[DFT (PBEsol)] Si self-diffusion along the Σ3 (112)[1-10] symmetric tilt grain boundary in diamond-cubic Si, charge 0 (remark: not checked against measurements; a filled level lies in the conduction band, so the defect's own charge may not be the cell's; not relaxed in its magnetic state): activation energy difference relative to bulk diffusion, along the easiest direction = -1.20 eV